Simulation summary

Calculations on Nb<sub>9</sub>Bi<sub>2</sub>S<sub>16</sub> (space group Cm, No. 8) (middle pair) with HSE06+D3(BJ) yield a density of states within about 0.4 eV of the Fermi level of 0.410 states/eV per atom.

With MGGAC, we obtain for S substituting for O in Zr3NbO (space group Pm-3m) (1 in 8) a density of states within about 0.4 eV of the Fermi level of 0.682 states/eV per atom.

With DFT-LDA, we obtain for an indium dopant on a germanium site (site 1 of 3) in La<sub>2</sub>Ni<sub>3</sub>AlGe<sub>4</sub> (space group C222, No. 21) (1 in 12) a density of states within about 0.4 eV of the Fermi level of 0.440 states/eV per atom.

Calculations on a fluorine dopant on a nitrogen site in La<sub>3</sub>ZnN (space group R-3c, No. 167) (1 in 6) with HSEsol yield a density of states within about 0.4 eV of the Fermi level of 0.496 states/eV per atom.

Calculations on Au substituting for Mo in beta-MoB (space group Cmcm) (7.14% Au) with AM05 yield a density of states within about 0.4 eV of the Fermi level of 0.437 states/eV per atom.

With HSE06 hybrid DFT, we obtain for a neutral gallium-on-yttrium antisite in Y<sub>2</sub>AgCu<sub>4</sub>Ga<sub>3</sub> (space group P-4m2, No. 115) (30-atom cell) a density of states within about 0.4 eV of the Fermi level of 0.401 states/eV per atom.

Calculations on a neutral platinum vacancy in Rh<sub>2</sub>Pt (space group P-3m1, No. 164) (27-atom cell) with r²SCAN+rVV10 yield a density of states within about 0.4 eV of the Fermi level of 1.409 states/eV per atom.

With HSE12s, we obtain for Hf<sub>3</sub>Ti<sub>2</sub>NbCoSb<sub>2</sub> (space group Amm2, No. 38) a density of states within about 0.4 eV of the Fermi level of 0.498 states/eV per atom and an energy of mixing from Hf3Ti3CoSb2 and Hf3Nb3CoSb2 in the P-62m structure of -4.016 meV/atom.